Calculated properties

SiC [P6_3mc, hexagonal], Si_C at the C core of the basal-plane 30° Shockley partial dislocation, 4H polytype, Burgers vector 1/3⟨1-100⟩, line along ⟨11-20⟩, glide plane (0001), core structure: glide set, with its core atoms paired along the line, one defect per 12.3 Å of line; HSE06 on r²SCAN geometries (remark: not checked against measurements); lowest-formation-energy charge state in the dislocation core, EF at midgap: 0.00 e; most stable charge state in the bulk with the Fermi level at mid-gap: 0.00 e; +2/+1 charge-state transition energy at the dislocation core, referenced to the bulk valence band edge: 0.58 eV; +1/0 charge-state transition energy at the dislocation core, referenced to the bulk valence band edge: 0.86 eV; 0/-1 charge-state transition energy at the dislocation core, referenced to the bulk valence band edge: 2.29 eV; ε(+1/0) − E_VBM in the bulk: 0.29 eV